DFT results

| compound | space group | functional | result |
|---|---|---|---|
| monoclinic Ni2Cu3Bi3 intermetallic | C2/m | r2SCAN+rVV10 | net magnetic moment 0.00 μB per atom |
| orthorhombic CaTiVCoCu | Imm2 | DFT (r2SCAN) | volume 17.6 Å³ per atom |
| orthorhombic Li2(B2H7)(BH4) | Pmn21 | DFT (r2SCAN) | volume 9.0 Å³ per atom |
| monoclinic NiTi2Te5 (nickel titanium telluride) | Pm | r2SCAN+rVV10 | formation energy -0.67 eV per atom |
| CsTe3I | P-1 | DFT (r2SCAN) | density 4.41 g/cm³; energy above competing phases 37 meV/atom; cohesive energy 2.42 eV/atom |
| Bi2Be3Cl12 | Amm2 | rev-vdW-DF2 | net magnetic moment 0.00 μB per atom |
| KTmAgO2 | P21/m | DFT (r2SCAN) | density 7.17 g/cm³; energy above competing phases 65 meV/atom; states at Fermi level 0.06 per eV per atom |
| trigonal Ni2SiTe4 | P3m1 | r2SCAN+rVV10 | calculated band gap 0.00 eV |